SnC6 [P6/mmm]; DFT-PBE; E_form: 0.15 eV atom⁻¹
MoMn3Ge4 [R3]; DFT-PBE (remark: doubtful: it includes the strain energy of another functional's geometry); E_form: -0.05 eV atom⁻¹
SnZrO3 [Pm-3m], Pmmm initial structure; RPBE; E_form: -2.18 eV atom⁻¹
SrMgH4 [P4/mmm]; DFT-PBEsol; E_form: -0.28 eV atom⁻¹
TaNb3As2P2 [Cm]; DFT-PBEsol; E_form: -0.90 eV atom⁻¹
In2TeS [R-3m]; DFT-PBEsol; E_form: -0.33 eV atom⁻¹
Na2NiO2 [Immm]; DFT-PBEsol; E_form: -1.25 eV atom⁻¹
InGaScSb3 [I4mm]; MACE-MPA-0 (machine-learned potential); E_form: -0.26 eV atom⁻¹